DFT results

RbHS [Cmcm], at 3 GPa, started as Cmcm | DFT-LDA | theoretical band gap 2.89 eV